Computed values

a-GaZnO (Ga:Zn = 1:5), Zn atom (bonded to 4 O at 1.94 to 2.05 Å), defect-free quenched configuration #3
functional: r²SCAN with semicore states
remark: such values missed their lab check; a learned potential made the glass
nuclear quadrupole coupling constant C_Q of ⁶⁷Zn: -15.3 MHz